Computed values

Crystal, System, Functional, Remark, "H trapping energy relative to the H interstitial 4.9 Å into 4H-SiC (positive = bound), EF = EV of 4H-SiC [eV]", "Eb (positive = bound) vs. H_i at 4.9 Å depth in 4H-SiC, EF = (EV + EC)/2 of 4H-SiC [eV]", "H binding energy, interstitial reference 4.9 Å into the 4H-SiC (positive = bound), n-type limit with EF at the 4H-SiC CBM [eV]"
P on Si's site with added H near the interface of nitrided SiO2 on the polar faces of 4H-SiC, "0.7 Å into the 4H-SiC from interface 1, the Si face, (0001), of 4H-SiC against nitrided SiO2", HSE, one site in one model; not checked against measurements, 1.56, 2.63, 3.06